{"formula": "film of fcc Pt(111) on monoclinic SrSiO₃(101̄)", "xc": "r2SCAN+rVV10", "remark": "this method failed a lab check: work of separation", "work of separation [J/m²]": 0.843}
{"formula": "rhombohedral AgScO₂(011̄2)/hexagonal BeO(112̄0) heterostructure", "xc": "r2SCAN+rVV10 with HSE06 band edges", "valence offset (film less substrate) [eV]": 1.56, "conduction offset (film less substrate) [eV]": -4.51}
{"formula": "cubic OsSi(110)/cubic Sc₂O₃(110) heterostructure", "xc": "r2SCAN+rVV10 with HSE06 band edges", "valence offset (film less substrate) [eV]": 4.22, "conduction offset (film less substrate) [eV]": -0.673}
{"formula": "Fm-3m SrTe(100) on Pmc21 AlGaN2(100) [wurtzite (11-20)]", "xc": "r2SCAN+rVV10", "work of separation [J/m²]": 0.620, "shortest distance across [Å]": 2.61, "interface dipole [eV]": -0.559}